First-principles data

antimony selenide iodide (SbSeI) (#62), under uniaxial strain of +1% in the [100] direction by PET-OMAD-S+D3(BJ) (machine-learned potential) => energy relative to the unstrained cell 0.316 meV/atom, uniaxial stress, positive in tension 0.359 GPa
Be5Pd (F-43m), +1% biaxial strain in the (110) plane by PET-OMat-S (machine-learned potential) => energy relative to the unstrained cell 1.892 meV/atom, mean in-plane stress, positive in tension 3.338 GPa
SnGe3Si2N8 (#6), +3% biaxial strain parallel to (001), zero out-of-plane strain by MACE-MPA-0 (machine-learned potential) => energy relative to the unstrained cell 24.03 meV/atom, mean in-plane stress, positive in tension 9.384 GPa
Zr3La4O12 (#148), ε_biax = -1% in the (0001) plane by MACE-MPA-0 (machine-learned potential) => energy relative to the unstrained cell 2.696 meV/atom, mean in-plane stress, positive in tension -3.052 GPa
alpha-wolfram, ε_biax = -1% in the (001) plane by DFT (PBE) (remark: doubtful) => energy relative to the unstrained cell 5.366 meV/atom
ordered Zr0.5Ti0.5O2 (#65), applied [100]–[010] shear of +3% by DFT (PBE) => energy relative to the unstrained cell 1.325 meV/atom, shear stress 1.201 GPa
wurtzite CdSe (P63mc), +2.4% biaxial strain in the (0001) plane, other dimensions held by PET-OMAD-S (machine-learned potential) => energy relative to the unstrained cell 11.06 meV/atom, mean in-plane stress, positive in tension 2.486 GPa
Ni2Co4Fe3Si3 (#164), ε_biax = -2% in the (0001) plane by MACE-MPA-0 (machine-learned potential) => energy relative to the unstrained cell 12.77 meV/atom, mean in-plane stress, positive in tension -9.456 GPa
GaAlSc2SiO8 (#8), +2% biaxial strain parallel to (010), zero out-of-plane strain by PET-MAD-S 1.6 (machine-learned potential) => energy relative to the unstrained cell 10.18 meV/atom, mean in-plane stress, positive in tension 7.479 GPa
Al2TiLa3O9 (#65), ε_biax = +1.6% in the (001) plane by SevenNet-0 (machine-learned potential) => energy relative to the unstrained cell 4.846 meV/atom, mean in-plane stress, positive in tension 4.157 GPa
Ni2PtCo2 (#160), ε_biax = +1.2% in the (0001) plane by DFT (PBEsol) (remark: doubtful) => energy relative to the unstrained cell 5.283 meV/atom
thortveitite-type magnesium diarsenate, ε_biax = -1.5% in the (010) plane by DFT (PBE) => energy relative to the unstrained cell 2.825 meV/atom, mean in-plane stress, positive in tension -2.464 GPa
chalcopyrite cadmium germanium diarsenide, ε_biax = -0.75% in the (001) plane by SCAN => energy relative to the unstrained cell 0.862 meV/atom, mean in-plane stress, positive in tension -0.620 GPa
AgAuNi2 (#25), under uniaxial strain of -2% in the [100] direction by EAM (force field) => energy relative to the unstrained cell 2.192 meV/atom, uniaxial stress, positive in tension -2.527 GPa
Ir3RuO8 (#148), ε_biax = -0.8% in the (0001) plane by DFT (PBE) => energy relative to the unstrained cell 2.376 meV/atom, mean in-plane stress, positive in tension -4.625 GPa
GaAl2P2As (Imm2), +1.5% shear strain between [001] and [100] by DFT (PBEsol) => energy relative to the unstrained cell 0.864 meV/atom, shear stress 0.875 GPa
Al8Co3Ir5 (#38), ε_biax = -1% in the (100) plane by SevenNet-0 (machine-learned potential) => energy relative to the unstrained cell 0.888 meV/atom, mean in-plane stress, positive in tension -1.091 GPa
TiHfSr2O6 (#83), under uniaxial strain of -1.5% in the [001] direction by DFT (PBEsol) => energy relative to the unstrained cell 2.846 meV/atom, uniaxial stress, positive in tension -4.784 GPa
TaCr3CN3 (#156), under uniaxial strain of -0.8% in the [0001] direction by PET-MAD-S 1.6 (machine-learned potential) => energy relative to the unstrained cell 1.053 meV/atom, uniaxial stress, positive in tension -4.838 GPa
ordered Sn0.5Ge0.5Te (#166), ε_biax = -1% in the (11-20) plane by MACE-MPA-0 (machine-learned potential) => energy relative to the unstrained cell 1.578 meV/atom, mean in-plane stress, positive in tension -0.859 GPa
ordered Ga0.75Al0.25N (#215), under uniaxial strain of +1% in the [111] direction by PET-OMAD-S (machine-learned potential) => energy relative to the unstrained cell 1.153 meV/atom, uniaxial stress, positive in tension 3.378 GPa
Co2FeMn (#99), +1% uniaxial deformation along [100], cell otherwise fixed by MEAM (force field) => energy relative to the unstrained cell 0.976 meV/atom, uniaxial stress, positive in tension 2.676 GPa
RhCo3Si4 (R3), +2.4% biaxial strain in the (0001) plane, other dimensions held by MACE-MPA-0 (machine-learned potential) => energy relative to the unstrained cell 19.49 meV/atom, mean in-plane stress, positive in tension 10.45 GPa
Co2Sc3Ge3 (#63), ε_biax = -1% in the (001) plane by MACE-MPA-0 (machine-learned potential) => energy relative to the unstrained cell 1.919 meV/atom, mean in-plane stress, positive in tension -1.904 GPa
marcasite iron ditelluride, under uniaxial strain of +2% in the [010] direction by DFT (PBE) => energy relative to the unstrained cell 5.349 meV/atom, uniaxial stress, positive in tension 3.941 GPa
Zn2MgO3 (#156), +1.5% biaxial strain parallel to (0001), zero out-of-plane strain by r2SCAN meta-GGA => energy relative to the unstrained cell 5.111 meV/atom, mean in-plane stress, positive in tension 4.638 GPa
SnGeSb2Te5 (R3m), -1.2% biaxial strain in the (0001) plane by rev-vdW-DF2 => energy relative to the unstrained cell 2.048 meV/atom, mean in-plane stress, positive in tension -0.859 GPa
FeTi (#221), +3.6% biaxial strain parallel to (001), zero out-of-plane strain by EAM (force field) => energy relative to the unstrained cell 30.92 meV/atom, mean in-plane stress, positive in tension 9.088 GPa
Ba2ZrPbO6 (P4/mmm), +3% biaxial strain in the (001) plane, other dimensions held by PET-OMAD-S+D3(BJ) (machine-learned potential) => energy relative to the unstrained cell 26.25 meV/atom, mean in-plane stress, positive in tension 8.673 GPa
GaAl5N6 (#157), under uniaxial strain of -4.5% in the [0001] direction by DFT-LDA => energy relative to the unstrained cell 21.36 meV/atom, uniaxial stress, positive in tension -13.81 GPa
ordered Ge0.25Si0.75O2 (#5), under uniaxial strain of -2.4% in the [010] direction by SevenNet-l3i5+D3(BJ) (machine-learned potential) => energy relative to the unstrained cell 1.203 meV/atom, uniaxial stress, positive in tension -1.135 GPa
Ta6Ti (#148), +2.25% biaxial strain parallel to (0001), zero out-of-plane strain by DFT (PBEsol) (remark: doubtful) => energy relative to the unstrained cell 21.43 meV/atom